Ba2FeRuO6 (space group P-6m2)
functional: r2SCAN+U
maximum atomic magnetic moment μ_max: 3.90 μ_B
saturation magnetic polarisation J_s: 0.00 T

TiMoC2 (space group P63/mmc)
functional: r2SCAN
magnetization M: 0.00 μB per atom

manganese rhodium phosphide MnRhP (space group No. 129)
functional: r2SCAN+rVV10
maximum atomic magnetic moment μ_max: 3.51 μ_B
saturation magnetic polarisation J_s: 0.93 T
absolute value of the spin polarization at E_F: 24 %
min(E_non-FM) − E_FM: 20 meV per magnetic atom
experiment: MnRhP (Fe2P type, P-62m): saturation moment per atom = 1 μB

niobium nickel silicide Nb₃Ni₂Si₃ (space group No. 63), NM calculation
functional: PBE
computed E_gap: 0.00 eV